First-principles data

- zinc-blende SiGe (space group F-43m), Y on Si's site, an ordered alloy, charge 0, spin 1/2, about Cs symmetry, nucleus: Ge with 3 Si at 2.37 to 2.39 Å and 1 Y at 2.82 Å, part of the defect and with the most spin: HSE06 (remark: sensitive to the k-mesh; rough, as it's sensitive to the k-mesh; the isotropic part lacks core polarization) ⁷³Ge Fermi contact hyperfine interaction -118 MHz, ⁷³Ge axial hyperfine parameter b (defined by A∥ = a + 2b) -19.9 MHz
- θ-TaN(0001), with a full layer of NH in the places of the next N, Ta atom (in Cl3Ta; bonded to 3 Cl, and to 3 N of the surface) of the adsorbed product of the step N-TaCl4* + H → N-TaCl3* + HCl (earlier: TaCl5 binds at N-H and loses Cl as HCl), surface coverage 1.12 nm⁻²: r2SCAN ΔSCF on r2SCAN+rVV10 geometries (remark: its lab check passed, but had no case like this; an idealized termination; the program warned about the relaxation's electronic state; the slab is probably too thin, so it may be 0.4 eV off; its calibration, in a metal, may not carry over; the product may have lower forms; less sure for a transition metal in a compound) Ta 4f7/2 core-level binding energy relative to EF (calibrated against one experimental peak) 24.47 eV
- 2H-MoS2 (P63/mmc) with Se on 6.25% of the S sites (2.3×10²¹ cm⁻³), bulk layered crystal, periodic array of neutral dopants, at the undoped r2SCAN+rVV10 lattice, no spin-orbit coupling: LAK on r2SCAN+rVV10 geometries (remark: not checked against measurements) computed undoped band-gap energy Eg0 1.080 eV, computed bandgap from the top of the filled bands to the bottom of the empty bands in the doped cell, on the sampled k-mesh 1.052 eV
- polar orthorhombic (Pca21) HfO2 with Gd on 6.25% of the cation sites and compensating vacancies on 1.56% of the O sites, (001) film at +1% biaxial strain, one quasi-random Hf30Gd2O63 cell, uniform polarization reversal with oxygen crossing the cation planes, through Pbcm: r2SCAN+rVV10 (remark: not checked against measurements) polarization switching barrier 163.3 meV per formula unit, energy difference between the reversed and initial states at fixed dopant positions 4.2 meV per formula unit, Psp (half the switching charge along c) 67.9 μC/cm²
- HI surface species on a Ni₂Al₃(101̄1) slab with aluminum termination: r2SCAN+rVV10//rev-vdW-DF2 (remark: the same calculation in rev-vdW-DF2 missed its lab check; some starts fell apart, so it may be short-lived) adsorption energy (negative values indicate binding) -0.40 eV
- yttrium aluminum nitride YAl₃N₄ (space group Cm), Re(Y), chemically ordered alloy: HSE06 (remark: a charge may not be stable) lowest thermodynamically stable charge state -2 e
- zinc-blende gallium monoarsenide, V(As)–Be(Ga) pair, charge +1, spin 1/2, about Cs symmetry, nucleus: As with 4 Ga at 2.45 to 2.47 Å, 2.45 Å from the atom with the most spin: DD-PBE0 on HSE06 geometries (remark: this charge is never the stable one; the isotropic part lacks core polarization) isotropic part of the ⁷⁵As hyperfine interaction 32.7 MHz, b(⁷⁵As) (anisotropic hf term, A∥ = a + 2b) 15.0 MHz
- aqueous-phase Si–N bond cleavage by H2O in the silicon nitride model cluster SiF₃-N(SiH₃)₂, extra explicit H2O: 4, medium: pure water, mechanism: associative: ωB97M-V/C-PCM//B3LYP-D4 (remark: this method missed its lab check) Gibbs free energy of the fourth transition state (Si-N bond cleavage) relative to the separated reactants at 25 °C 19.4 kJ/mol, ΔGPC relative to isolated reactants (T = 25 °C) -11.6 kJ/mol